Simulation summary

When a (100) slab of VZr2Hf2N5 (space group C2/m) (13.7 Å film) is calculated with HSE06, the theoretical band gap is 0.0 eV.
When Cs3Bi3S3Te2Se (space group Cm) is calculated with r2SCAN+rVV10, the theoretical band gap is 1.5 eV.
When a (110) slab of InAgIrMg (space group F-43m) (6.8 Å film) is calculated with LDA, the theoretical band gap is 0.0 eV.
We ran r2SCAN on TiHfSi2O8 (space group Immm) and found that its theoretical band gap is 1.8 eV.